Within r2SCAN+rVV10, Al2Ge5O13 in P-1 is found to have an E_form of -2.25 eV atom⁻¹. Within r2SCAN+U, Bi14Mg3Ni5As2O48 in P2 is found to have a rigidity modulus of 72 GPa and an elastic modulus of 187 GPa. Within r2SCAN+U, Lu3TiO6 in Ia-3 is found to have a volume per atom of 13.2 Å^3/atom. The (01-12) facet of IrSn4 in P3_121 was studied in r2SCAN, where its work function φ equals 4.33 eV.